With vdW-DF-cx, we obtain for Ag2WS4 (silver tungsten sulfide) [I-42m] an average volume per atom of 24 Å³/atom.
With r²SCAN+rVV10, we obtain for Cu2In2SiS6 [Cc] a magnetic moment per atom of 0.0 Bohr magnetons per atom.
Calculations on the Nb2Cr2MgS8 (121) surface [Imm2] with r2SCAN yield a surface energy of 0.6 J/m².
Calculations on ordered In0.5Al0.5O [R-3m] with r²SCAN+rVV10, with independent particles yield a film k at 365 nm of 1.81 and a film refractive index at 365 nm of 2.08.
With r²SCAN+rVV10, we obtain for BaSbO2Cl [Cmcm] a magnetic moment per atom of 0.0 Bohr magnetons per atom.
Calculations on the (211) surface of CaCu2O4 [I41/a] with r²SCAN+U yield a surface energy of 1.4 J/m².
Calculations on Sn7Mn5 [I4mm] with r2SCAN yield an average volume per atom of 21 Å³/atom.
Calculations on ordered SrGa1.5Al0.5 [P-6m2] with r²SCAN, from the Fermi surface yield a mean plasma energy ħω_p of 3.66 eV.